Crystal; Symmetry; Method; Volumetric mass density [g/cm³]; Decomposition energy ΔEd (compound minus competing phases) [meV per atom]; Atomization energy per atom [eV atom⁻¹]; Density of states at the Fermi energy [per eV per atom]
intermetallic YV₅Co₃; Pmma, #51; DFT (r2SCAN); 6.66; 75; 4.70; 0.83